compound  space group  case  functional  work function [eV]
orthorhombic Ga$_4$Pt  Ccce, No. 68  (110)-oriented surface, 10.1 Å thick  rev-vdW-DF2  4.30